thallium thiogallate, 2D slab, using the TlGaSe<sub>2</sub> cell parameters by r2SCAN => calculated minimum direct energy gap 1.310 eV
PbH<sub>2</sub>GeO<sub>4</sub> (space group I-42d), at 6 GPa by r2SCAN => calculated minimum direct energy gap 4.561 eV
Ga<sub>5</sub>Al<sub>3</sub>Se<sub>8</sub> (space group P3m1), applied [1-100]–[0001] shear of +3.38% by vdW-DF-cx => calculated minimum direct energy gap 1.241 eV
Ge2Sb2S5 (space group P-3m1) by PW91 => calculated minimum direct energy gap 0.381 eV